Computed values

Q: What does r2SCAN+rVV10 give for Rb2La2PaS6 (No. 12)?
A: The electrons per atom (filled shells, Rb 4p) is 6.0, the band centre from the valence band top (filled shells, Rb 4p) is -12.01 eV, the electrons per atom (filled shells, La 5d) is 1.7, the electrons per atom (filled shells, La 4f) is 0.2, the band centre from the valence band top (filled shells, La 4f) is -2.83 eV and the electrons per atom (filled shells, Pa 6d) is 2.3.

Task: estimate the DFT (r2SCAN) result for YbAu3Ga7 (R-3c).
Answer: electrons per atom (filled shells, Ga 4s) 1.1, band centre from the Fermi level (filled shells, Ga 4s) -6.23 eV, electrons per atom (filled shells, Ga 4p) 2.1 and band centre from the Fermi level (filled shells, Ga 4p) -3.83 eV

Task: estimate the r2SCAN+rVV10 result for Bi3AlTe6 (No. 36).
Answer: electrons per atom (filled shells, Te 5p) 4.4 and band centre from the valence band top (filled shells, Te 5p) -2.13 eV

Q: What does DFT (r2SCAN) give for Rh5Ir3 (No. 25)?
A: The electrons per atom (filled shells, Rh 4d) is 8.1, the band centre from the Fermi level (filled shells, Rh 4d) is -3.17 eV, the electrons per atom (filled shells, Ir 5d) is 7.8 and the band centre from the Fermi level (filled shells, Ir 5d) is -3.89 eV.

Task: estimate the DFT (r2SCAN) result for ZrNiAl-type GdPdAl.
Answer: electrons per atom (filled shells, Gd 5d) 2.1, band centre from the Fermi level (filled shells, Gd 5d) -2.38 eV, electrons per atom (filled shells, Gd 4f) 7.0, band centre from the Fermi level (filled shells, Gd 4f) -5.31 eV, electrons per atom (filled shells, Pd 4d) 9.2 and band centre from the Fermi level (filled shells, Pd 4d) -3.66 eV

Task: estimate the DFT (r2SCAN) result for Cs2CrH5 (No. 123).
Answer: electrons per atom (filled shells, Cs 5p) 6.0, band centre from the valence band top (filled shells, Cs 5p) -7.59 eV, electrons per atom (filled shells, Cr 3d) 4.7, band centre from the valence band top (filled shells, Cr 3d) -0.63 eV, electrons per atom (filled shells, H 1s) 1.4 and band centre from the valence band top (filled shells, H 1s) -1.35 eV

Q: What does r2SCAN+rVV10 give for CsKTiSeS2 (No. 12)?
A: The electrons per atom (filled shells, Se 4p) is 4.9, the band centre from the valence band top (filled shells, Se 4p) is -0.92 eV, the electrons per atom (filled shells, S 3p) is 4.8 and the band centre from the valence band top (filled shells, S 3p) is -1.71 eV.

Task: estimate the DFT (r2SCAN) result for HfZrPd2Cu2Al2 (No. 115).
Answer: electrons per atom (filled shells, Cu 3d) 9.7, band centre from the Fermi level (filled shells, Cu 3d) -3.36 eV, electrons per atom (filled shells, Al 3p) 2.6 and band centre from the Fermi level (filled shells, Al 3p) -3.07 eV

Task: estimate the DFT (r2SCAN) result for Sc2P (No. 62).
Answer: electrons per atom (filled shells, Sc 3d) 2.0, band centre from the Fermi level (filled shells, Sc 3d) -1.67 eV, electrons per atom (filled shells, P 3p) 4.0 and band centre from the Fermi level (filled shells, P 3p) -3.73 eV

Q: What does r2SCAN+rVV10 give for C7H17Br2MnNO4 (No. 4)?
A: The electrons per atom (filled shells, N 2p) is 3.4, the band centre from the valence band top (filled shells, N 2p) is -8.35 eV, the electrons per atom (filled shells, H 1s) is 0.6, the band centre from the valence band top (filled shells, H 1s) is -6.10 eV, the electrons per atom (filled shells, Mn 3d) is 5.2 and the band centre from the valence band top (filled shells, Mn 3d) is -1.74 eV.

Q: What does DFT (r2SCAN) give for Pd5Bi3 (No. 63)?
A: The electrons per atom (filled shells, Pd 4d) is 9.4, the band centre from the Fermi level (filled shells, Pd 4d) is -2.72 eV, the electrons per atom (filled shells, Bi 6s) is 1.8, the band centre from the Fermi level (filled shells, Bi 6s) is -10.94 eV, the electrons per atom (filled shells, Bi 6p) is 3.0 and the band centre from the Fermi level (filled shells, Bi 6p) is -3.74 eV.

Q: What does DFT (r2SCAN) give for Mg14CrCu (No. 187)?
A: The electrons per atom (filled shells, Cr 3d) is 5.2, the band centre from the Fermi level (filled shells, Cr 3d) is -1.97 eV, the electrons per atom (filled shells, Cu 3d) is 9.9 and the band centre from the Fermi level (filled shells, Cu 3d) is -2.84 eV.

Q: What does DFT (r2SCAN) give for SrGaOsO6 (P312)?
A: The electrons per atom (filled shells, O 2p) is 4.9 and the band centre from the valence band top (filled shells, O 2p) is -3.68 eV.

Task: estimate the DFT (r2SCAN) result for Ti6Al2Ge (No. 189).
Answer: electrons per atom (filled shells, Ge 4p) 3.3 and band centre from the Fermi level (filled shells, Ge 4p) -3.07 eV

Task: estimate the DFT (r2SCAN) result for Ca2MnRh4As3 (P-4m2).
Answer: electrons per atom (filled shells, As 4p) 3.8 and band centre from the Fermi level (filled shells, As 4p) -4.38 eV

Q: What does DFT (r2SCAN) give for VFeZn (No. 107)?
A: The electrons per atom (filled shells, V 3d) is 4.1, the band centre from the Fermi level (filled shells, V 3d) is -2.16 eV, the electrons per atom (filled shells, Fe 3d) is 6.8, the band centre from the Fermi level (filled shells, Fe 3d) is -3.02 eV, the electrons per atom (filled shells, Zn 3d) is 9.9 and the band centre from the Fermi level (filled shells, Zn 3d) is -7.67 eV.